r2SCAN+rVV10 gives hexagonal Rb2Na3CuAs2 [P63/mmc] a ΔHf of -0.44 eV/atom.